DFT results

Crystal, Symmetry, System, Theory, Remark, Result, experiment
SnSiO4, Cmmm, at 6 GPa, r²SCAN, -, V/N 9.7 A^3/atom, -
C1 Ga1 Sc3, "Pm-3m, No. 221", -, r²SCAN, doubtful, mean density of states in a window of roughly ±0.2 eV centred on E_F 0.106 states/eV per atom, -
Mo1 Se4 Zr1, "P2/m, No. 10", -, LDA, -, net magnetic moment μ 0.00 μ_B/atom, -
T-phase silver metaniobate, -, -, GGA-PBEsol, -, crystallographic density D_x 6.938 g/cm³; average distance from each atom to its closest neighbor 2.082 Å; lattice parameter a 5.494 Å; unit-cell parameter c 3.945 Å; minimum nearest-neighbour distance for Ag 2.485 Å, "a = 5.582, c = 3.959 Å (tetragonal P4/mbm, 733 K); AgNbO3 (perovskite type): density = 6.782 g/cm³ (X-ray cell volume)"
Mn2FePd3, Pmmm, -, GGA-PBEsol, not the ground state; doubtful, mean density of states in a window of roughly ±0.2 eV centred on E_F 0.732 states/eV per atom; DOS spin polarization near E_F -58.97 %; maximum spin magnetic moment on a single atom 3.729 μ_B, -
CaPbZrTiO6, Amm2, -, LDA, doubtful: it includes the strain energy of another functional's geometry, E − E(Pm ordering) -13.49 meV per atom, -
Pd3Bi2S2, C2/m, -, GGA-PBE, -, mean density of states in a window of roughly ±0.4 eV centred on E_F 0.339 states/eV per atom, -
Fe5 Ni3 Pt2, "P4/mmm, No. 123", -, GGA-PBEsol, -, formation energy from the elements -0.07 eV per atom, -